Within HSE06 on r²SCAN geometries, a Zn atom (bonded to 4 O at 1.86 to 2.00 Å) in amorphous InGaZnO4 (defect-free, quenched sample 2) (remark: such values missed their lab check; a learned potential made the glass) is found to have a ⁶⁷Zn C_Q of -23.3 MHz.